| formula | space group | system | method | remark | result |
|---|---|---|---|---|---|
| W | Pm-3n | Ga migration by the vacancy mechanism, on W's site, paired with a vacancy of W | DFT (r2SCAN) | - | QTAIM (Bader) net atomic charge of Ga at the saddle point -0.17 e; transition-state gallium magnetic moment 0 μB; defect relaxation volume in the saddle-point configuration -7.8 Å³; d$_{min}$(Ga-W) at the TS 2.54 Å |
| InGaZnO$_4$ quenched into the amorphous state at 3 K ps⁻¹ | - | Zn atom (bonded to 5 O; 3.53 Å from the defect) at an O vacancy (charge +2; the missing O was bonded to 2 In and 1 Ga; nearest metals In at 2.0 Å, Ga at 2.1 Å, Ga at 2.5 Å, In at 2.7 Å and Ga at 3.3 Å) | LAK on r²SCAN geometries | such values missed their lab check; a learned potential made the glass | ⁶⁷Zn NMR quadrupolar coupling parameter C_Q 13.5 MHz |
| β-Si$_3$N$_4$(0001) with 6.0 NH$_2$/nm² and 6.0 NH/nm² | - | band of the C-C stretch of CH bonded to two C and Hf (mixed with the bend of CH bonded to two C and Hf; C-C stretch of CH3 bonded to C; the highest in wavenumber of 3 such; one mode per cell) at the reacting site after the step N-H* + Hf(MeCp)2Me(OMe) → N-Hf(MeCp)2(OMe)* + CH4, 1.5 nm² surface cell | rev-vdW-DF2 | not checked against measurements; the product may have lower forms | surface-normal component of the infrared intensity per cell 3.4 km/mol |
| HF$_2$⁻-driven scission of the Hf–O bond of Hf(OH)$_3$–OZr(OH)$_3$, a cluster model of doped or mixed HfO$_2$, in aqueous solution | - | 3 additional explicit water molecules, 1 M etchant, pathway in which the metal first binds the incoming group | ωB97M-V/C-PCM//B3LYP-D4 | this method missed its lab check; the change with temperature is unreliable; the metal has fewer neighbors than in many solids, so may react far more easily than its film; the metal may hold too few waters; ωB97M-V's barriers on metals are below measured ones; forms with a further bridge, which can be much lower, were left out | per-bond log10 TST rate (rate in s⁻¹) for 1 M etchant at T = 80 °C 5.3 |
| amorphous In-Zn oxide (In:Zn = 1:2) | - | H atom (neighbours In at 1.88 Å (which has 4 O), Zn at 2.00 Å (4 O), In at 2.24 Å (5 O); nearest O at 2.51 and 2.54 Å) at interstitial H (charge -1; as H on metal; nearest metals In at 1.9 Å, Zn at 2.0 Å, In at 2.2 Å, In at 3.2 Å and In at 3.2 Å) | HSE06 on r²SCAN geometries | such values missed their lab check, which had only other elements; a learned potential made the glass; usually not the lowest form at this charge; the sign means little, as η is near 1 | ²H quadrupole coupling constant C_Q 0.034 MHz; asymmetry η$_Q$ of the quadrupole coupling tensor 0.95 |
| bixbyite lanthana | - | Si interstitial (Si$_{\mathrm{i}}$) | hybrid DFT (HSE06) | this charge state isn't settled | shortest Si–O separation, defect charge +4 1.63 Å; shortest Si–O separation, defect charge +3 1.62 Å; shortest Si–O separation, defect charge +2 1.69 Å; shortest Si–O separation, defect charge 0 1.75 Å |
| insertion RhCl3(g) + SiHCl(g) → Rh(SiHCl2)Cl2(g) | - | - | ωB97X-D3(BJ) | a ground state's spin is unsure | q(Rh) (Hirshfeld, product) 0.35 e; q(Si) (Hirshfeld, product) 0.23 e |
| monolayer SnGeSe$_2$ in the SnS structure, Ge and Se on top, Sn and Se at the bottom | - | uniform P reversal, clamped lattice | HSE06 on r²SCAN+rVV10 geometries | not checked against measurements; not at this method's own saddle | transition barrier between opposite polarization states 275.40 meV per 4-atom cell |